Calculated properties

Fe3Co2Ni (P4/mmm), biaxially strained by -3.6% in the (001) plane
functional: AM05
cell volume per atom: 11 Å³ per atom

Ni2SSe (P-6m2), at 4.5 GPa
functional: DFT-PBE
near-Fermi-level density of states (DOS, window half-width ≈ 0.2 eV): 0.601 states/eV per atom
mean Fermi velocity ⟨vF⟩: 3.855 10⁵ m/s

PdNi6Cu2Sn3 (P-3m1), P = 3 GPa
functional: DFT-r2SCAN
cell volume per atom: 13 Å³ per atom

Sn6O (P-31m)
functional: r2SCAN+rVV10
theoretical Eg: 0.0 eV